Computed values

Q: What does r2SCAN+rVV10 give for a rearranged form of bare C54-TiSi2(001), after adsorbing 11.5 Br per nm² (1.57 nm² cell) (remark: a rebuilt layer, which a real surface needn't reach)?
A: The Bader charge before modification (mean), lifted surface Si bonded to 3 added Br is -0.29 e and the mean Bader charge on the modified surface, lifted Si bonded to 3 added Br is 1.90 e.

Q: What does r2SCAN+rVV10 give for diamond(100)-(2×1), with one H on each dimer atom, after replacing 15.8 H per nm² by F (1.01 nm² cell)?
A: The average Bader charge, before surface modification, on surface C atoms that receive 1 added F is 0.01 e, the final-state mean Bader charge of surface carbon bonded to 1 added F is 0.65 e, the average backbond length to C before the modification for surface C bound to 1 of the added F (intact backbonds only) is 1.566 Å and the mean d(C–C) of intact back bonds, post-modification, surface C with 1 added F is 1.566 Å.

Q: What does r2SCAN+rVV10 give for initially bare Ag(111), after adsorbing 13.9 N per nm² (0.86 nm² cell) (remark: a rebuilt layer, which a real surface needn't reach; the slab may be too thin)?
A: The average Bader charge, before surface modification, on surface Ag atoms that receive 2 added N is 0.00 e, the final-state mean Bader charge of surface silver bonded to 2 added N is 0.36 e, the average backbond length to Ag before the modification for surface Ag bound to 2 of the added N (intact backbonds only) is 2.880 Å and the mean d(Ag–Ag) of intact back bonds, post-modification, surface Ag with 2 added N is 3.003 Å.

Q: What does r2SCAN+rVV10 give for GaN(10$\bar{1}$0) with 6.1 × 10¹⁴ NH$_2$ cm⁻² replaced by Cl, starting from one NH$_2$ per top Ga and one H per top N (0.99 nm² cell)?
A: The average Bader charge, before surface modification, on surface Ga atoms that receive 1 added Cl is 1.69 e, the final-state mean Bader charge of surface gallium bonded to 1 added Cl is 1.67 e, the mean d(Ga–N) of intact back bonds, pre-modification, surface Ga receiving 1 added Cl is 1.954 Å and the ⟨d(Ga–N)⟩ of the intact back bonds after modification for surface Ga bonded to 1 of the added Cl atoms is 1.945 Å.

Task: estimate the r2SCAN+rVV10 result for Cl/In$_{0.5}$Ga$_{0.5}$As(110) with 16.5 Cl atoms nm⁻² adsorbed on the originally clean surface (1.46 nm² cell) (remark: a rebuilt layer, which a real surface needn't reach; the alloy is an ordered stand-in).
Answer: Bader charge before modification (mean), lifted surface Ga bonded to 4 added Cl 0.67 e and mean Bader charge on the modified surface, lifted Ga bonded to 4 added Cl 1.65 e

Task: estimate the r2SCAN+rVV10 result for initially bare ZrN(100), after adsorbing 14.3 F per nm² (0.84 nm² cell) (remark: a rebuilt layer, which a real surface needn't reach; the slab may be too thin).
Answer: Bader charge before modification (mean), lifted surface Zr bonded to 6 added F 1.99 e, mean Bader charge on the modified surface, lifted Zr bonded to 6 added F 2.81 e, average length on the unmodified surface of the back bonds to N that stay intact, for surface Zr later lifted and bonded to 6 added F 2.291 Å and mean intact Zr–N back-bond length after modification for a raised surface Zr atom bound to 6 added F 2.579 Å

Task: estimate the r2SCAN+rVV10 result for N-covered W(110) at a coverage of 3.5 N atoms/nm², starting from the clean surface (0.85 nm² cell).
Answer: average Bader charge, before surface modification, on surface W atoms that receive 1 added N -0.07 e, final-state mean Bader charge of surface tungsten bonded to 1 added N 0.36 e, average backbond length to W before the modification for surface W bound to 1 of the added N (intact backbonds only) 2.717 Å and mean d(W–W) of intact back bonds, post-modification, surface W with 1 added N 2.736 Å

Q: What does r2SCAN+rVV10 give for monolayer MoS$_2$ + 8.6 Cl/nm² adsorbed (1.40 nm² cell) (remark: a rebuilt layer, which a real surface needn't reach; its electronic state is in doubt)?
A: The Bader charge before modification (mean), lifted surface Mo bonded to 4 added Cl is 1.33 e, the mean Bader charge on the modified surface, lifted Mo bonded to 4 added Cl is 1.93 e, the average length on the unmodified surface of the back bonds to S that stay intact, for surface Mo later lifted and bonded to 4 added Cl is 2.403 Å and the mean intact Mo–S back-bond length after modification for a raised surface Mo atom bound to 4 added Cl is 2.374 Å.

Q: What does r2SCAN+rVV10 give for F-substituted AlN(0001) (6.0 N per nm² → 3 F each, F/Al_top = 3/4) (1.00 nm² cell) (remark: a rebuilt layer, which a real surface needn't reach; the polar slab has an unscreened field)?
A: The Bader charge before modification (mean), lifted surface Al bonded to 2 added F is 2.52 e and the mean Bader charge on the modified surface, lifted Al bonded to 2 added F is 2.64 e.

Q: What does r2SCAN+rVV10 give for initially bare anatase TiO$_2$(001) after replacing 7.0 O per nm² with S (1.28 nm² cell) (remark: the starting surface has a lower form)?
A: The average Bader charge, before surface modification, on surface Ti atoms that receive 2 added S is 2.29 e, the final-state mean Bader charge of surface titanium bonded to 2 added S is 2.09 e, the mean d(Ti–O) of intact back bonds, pre-modification, surface Ti receiving 2 added S is 1.932 Å and the ⟨d(Ti–O)⟩ of the intact back bonds after modification for surface Ti bonded to 2 of the added S atoms is 1.943 Å.

Q: What does r2SCAN+rVV10 give for Si(111), with one OH on each top Si atom, after replacing 5.2 OH per nm² by Cl (1.15 nm² cell)?
A: The average Bader charge, before surface modification, on surface Si atoms that receive 1 added Cl is 0.88 e, the final-state mean Bader charge of surface silicon bonded to 1 added Cl is 0.64 e, the average backbond length to Si before the modification for surface Si bound to 1 of the added Cl (intact backbonds only) is 2.351 Å and the mean d(Si–Si) of intact back bonds, post-modification, surface Si with 1 added Cl is 2.347 Å.

Task: estimate the r2SCAN+rVV10 result for restructured fluorinated hexagonal La$_2$O$_3$(0001) bearing F, with 5.0 HF nm⁻² adsorbed (1.20 nm² cell) (remark: a rebuilt layer, which a real surface needn't reach).
Answer: Bader charge before modification (mean), lifted surface O bonded to 1 added H -1.37 e, mean Bader charge on the modified surface, lifted O bonded to 1 added H -1.29 e, average length on the unmodified surface of the back bonds to La that stay intact, for surface O later lifted and bonded to 1 added H 2.379 Å and mean intact O–La back-bond length after modification for a raised surface O atom bound to 1 added H 2.561 Å

Q: What does r2SCAN+rVV10 give for F-covered Ir(100) at a coverage of 10.2 F atoms/nm², starting from the clean surface (1.18 nm² cell)?
A: The average Bader charge, before surface modification, on surface Ir atoms that receive 1 added F is -0.06 e, the final-state mean Bader charge of surface iridium bonded to 1 added F is 0.28 e, the average backbond length to Ir before the modification for surface Ir bound to 1 of the added F (intact backbonds only) is 2.673 Å and the mean d(Ir–Ir) of intact back bonds, post-modification, surface Ir with 1 added F is 2.669 Å.

Q: What does r2SCAN+rVV10 give for HF/β-Si$_3$N$_4$(0001) (reconstructed, initially bare, HF coverage 6.0 nm⁻²) (1.50 nm² cell) (remark: a rebuilt layer, which a real surface needn't reach)?
A: The average Bader charge, before surface modification, on surface Si atoms that receive 1 added F is 3.09 e, the final-state mean Bader charge of surface silicon bonded to 1 added F is 3.27 e, the mean d(Si–N) of intact back bonds, pre-modification, surface Si receiving 1 added F is 1.726 Å and the ⟨d(Si–N)⟩ of the intact back bonds after modification for surface Si bonded to 1 of the added F atoms is 1.709 Å.

Task: estimate the r2SCAN+rVV10 result for SrO-terminated tetragonal SrTiO$_3$(001), initially clean, with 14.9 HCl nm⁻² adsorbed (1.21 nm² cell) (remark: a lower structure may exist; a rebuilt layer, which a real surface needn't reach).
Answer: average Bader charge, before surface modification, on surface Sr atoms that receive 3 added Cl 1.61 e, final-state mean Bader charge of surface strontium bonded to 3 added Cl 1.66 e, mean d(Sr–O) of intact back bonds, pre-modification, surface Sr receiving 3 added Cl 2.668 Å and ⟨d(Sr–O)⟩ of the intact back bonds after modification for surface Sr bonded to 3 of the added Cl atoms 2.776 Å

Q: What does r2SCAN+rVV10 give for bixbyite Y$_2$O$_3$(111), initially bare, in which S has replaced 3.1 O nm⁻² (1.94 nm² cell)?
A: The average Bader charge, before surface modification, on surface Y atoms that receive 1 added S is 2.19 e, the final-state mean Bader charge of surface yttrium bonded to 1 added S is 2.14 e, the mean d(Y–O) of intact back bonds, pre-modification, surface Y receiving 1 added S is 2.273 Å and the ⟨d(Y–O)⟩ of the intact back bonds after modification for surface Y bonded to 1 of the added S atoms is 2.252 Å.

Task: estimate the r2SCAN+rVV10 result for H-passivated Si$_{0.5}$Ge$_{0.5}$(100)-2×1 (1 H/dimer atom) at an added O coverage of 13.1 atoms nm⁻² (1.23 nm² cell) (remark: a rebuilt layer, which a real surface needn't reach; one random arrangement of the alloy).
Answer: Bader charge before modification (mean), lifted surface Si bonded to 2 added O 0.09 e, mean Bader charge on the modified surface, lifted Si bonded to 2 added O 2.60 e, average length on the unmodified surface of the back bonds to Ge that stay intact, for surface Si later lifted and bonded to 2 added O 2.400 Å and mean intact Si–Ge back-bond length after modification for a raised surface Si atom bound to 2 added O 2.368 Å

Task: estimate the r2SCAN+rVV10 result for F-covered Au(111) at a coverage of 1.1 F atoms/nm², starting from the clean surface (0.87 nm² cell).
Answer: average Bader charge, before surface modification, on surface Au atoms that receive 1 added F -0.03 e, final-state mean Bader charge of surface gold bonded to 1 added F 0.13 e, average backbond length to Au before the modification for surface Au bound to 1 of the added F (intact backbonds only) 2.907 Å and mean d(Au–Au) of intact back bonds, post-modification, surface Au with 1 added F 2.950 Å

Q: What does r2SCAN+rVV10 give for a rearranged form of bare monoclinic ZrO2(001), after adsorbing 0.9 HF per nm² (1.07 nm² cell)?
A: The average Bader charge, before surface modification, on surface Zr atoms that receive 1 added F is 2.62 e, the final-state mean Bader charge of surface zirconium bonded to 1 added F is 2.69 e, the mean d(Zr–O) of intact back bonds, pre-modification, surface Zr receiving 1 added F is 2.099 Å and the ⟨d(Zr–O)⟩ of the intact back bonds after modification for surface Zr bonded to 1 of the added F atoms is 2.138 Å.

Task: estimate the r2SCAN+rVV10 result for H/GaAs(110) with 17.7 H atoms nm⁻² adsorbed on the originally clean surface (1.35 nm² cell) (remark: a rebuilt layer, which a real surface needn't reach).
Answer: Bader charge before modification (mean), lifted surface Ga bonded to 2 added H 0.68 e, mean Bader charge on the modified surface, lifted Ga bonded to 2 added H 1.04 e, average length on the unmodified surface of the back bonds to As that stay intact, for surface Ga later lifted and bonded to 2 added H 2.417 Å and mean intact Ga–As back-bond length after modification for a raised surface Ga atom bound to 2 added H 2.540 Å

Task: estimate the r2SCAN+rVV10 result for Br-covered Ru(10$\bar{1}$0) at a coverage of 17.4 Br atoms/nm², starting from the clean surface (0.92 nm² cell) (remark: a lower structure may exist; a rebuilt layer, which a real surface needn't reach; its electronic state is in doubt; r2SCAN+rVV10's magnetism here may be an artefact).
Answer: Bader charge before modification (mean), lifted surface Ru bonded to 5 added Br -0.04 e and mean Bader charge on the modified surface, lifted Ru bonded to 5 added Br 1.09 e